Computed values

Within RPBE//rev-vdW-DF2, the reaction MoOCl3(g) + NH3(g) → Mo(s) + 1/2 N2(g) + 1/2 O2(g) + 3 HCl(g) (remark: this method missed its lab check, putting depositions too far uphill) is found to have an electronic reaction energy of 3.81 eV, a reaction free energy with each gas at 1 bar (200 °C) of 2.45 eV, a reaction free energy with each gas at 1 bar (300 °C) of 2.23 eV and a reaction free energy with each gas at 1 bar (400 °C) of 2.01 eV. Interstitial N in monoclinic ZrO2 in P21/c (charge -2, spin 1/2, about C1 symmetry) was studied in r2SCAN on HSE06 geometries (remark: this charge is never the stable one), where its net spin on all the N atoms equals 0.73 electrons, its net spin on all the O atoms equals 0.28 electrons and its net spin on all the Zr atoms equals -0.02 electrons. an O vacancy with added NH near the interface of amorphous HfO2 on amorphous In3GaZn2O8 (0.5 Å into the amorphous In3GaZn2O8 from interface 1) was studied in HISS (remark: one site in one model; a lower structure may be missing; the passivant doesn't stay bonded at the defect; includes a wider rearrangement of the stack; not checked against measurements), where its binding energy (positive if bound) relative to a free NH radical (charge +2 before and after) equals 2.62 eV and its binding energy (positive if bound) relative to a free NH radical (Fermi level at the VBM of amorphous In3GaZn2O8) equals 5.99 eV. polar orthorhombic ZrO2 containing Si on 3.12% of cation sites and uncompensated V_O on 1.56% of O sites (σ = 0, Zr31SiO63 SQS (one configuration), homogeneous P reversal through Pbcm, O anions traversing the metal planes) was studied in r2SCAN+rVV10, where its mean travel of the anions relative to the cations equals 0.738 Å and its effective charge of an anion over its travel equals -2.04 e. Within scalar-relativistic Hartree-Fock, a two-atom system of uncharged Ru and Te in free space (most stable electronic state found within the spin-unrestricted approach) (remark: unlike r2SCAN's) is found to have a net number of unpaired spins (1.8 Å apart) of 4. Within ωB97M-V//ωB97X-D3(BJ), the gas-phase dissociation PH2(tBu) → PH2 + tBu (remark: not checked against measurements) is found to have a bond dissociation energy at 0 K of 2.79 eV. Within rev-vdW-DF2//r2SCAN+rVV10, the removal of one surface atom as HfCl4(g) on amorphous HfO2 with 6.7 OH per nm², after replacing 5.0 OH per nm² by Cl (1.20 nm² cell) (remark: not checked against measurements; a rebuilt layer, which a real surface needn't reach; an upper bound; one patch of a glass that a learned potential made) is found to have a removal energy (at the easiest site found, with any ligands taken from the surface) of 6.38 eV. Within r2SCAN+rVV10, the band of the rock of GeH2 bonded to two Ge (one mode per cell) at the reacting site before the step H* + H* → H2(g) (with both atoms from the first of two neighbouring top atoms that aren't dimerised (GeH-H and GeH-H); each site atom also has an outer H) on H-covered Ge(001)-2×1 (2.6 nm² cell) (remark: not checked against measurements; this method's intensities are noisy on Si and Ge, and weak ones by twofold or more) is found to have an infrared intensity (per cell, field normal to the surface) of 0.0 km/mol.